compound; space group; functional; density of states within about 0.2 eV of the Fermi energy [states/eV per atom]; spin polarization near the Fermi level [%]; maximum local spin moment [Bohr magnetons]; experiment
B20 MnSi; P213; r2SCAN; 0.453; 4.25; 2.085; ordered moment = 0.4 μB (B20, for Mn, approximate, helical ordered state)